[r2SCAN+rVV10] delta-TiH2 in Fm-3m, (110) surface, 13.9 Å film (remark: doubtful: it includes the strain energy of another functional's geometry): surface energy = 1.9 J/m²
[PET-MAD-S 1.6 (machine-learned potential)] Ag2 As2 Ba1 in I4/mmm, (100)-oriented surface, 4.5-Å-thick slab: surface energy = 0.8 J/m²
[DFT (PBEsol)] Ca1 Mn1 Sn1 in P4/nmm, (100)-oriented surface, 8.9-Å-thick slab (remark: not the ground state): surface energy = 1.0 J/m²
[DFT (PBE)] cementite (Fe3C) in Pnma, (100)-oriented surface, 10.0-Å-thick slab: surface energy = 3.0 J/m²
[AM05] BiNbTe4 in Imma, (110) surface, 8.5 Å film (remark: doubtful: it includes the strain energy of another functional's geometry): surface energy = 0.2 J/m²
[PET-OMat-S (machine-learned potential)] Co2 Fe1 in P-6m2, (11-20)-oriented surface, 3.7-Å-thick slab: surface energy = 2.5 J/m²
[PW91] rock-salt TiN in Fm-3m, (110) surface, 6.0 Å film (remark: doubtful: it includes the strain energy of another functional's geometry): surface energy = 2.7 J/m²
[DFT (PBE)] Bi1 Hf1 Pd1 in I4mm, (110)-oriented surface, 11.9-Å-thick slab: surface energy = 1.0 J/m²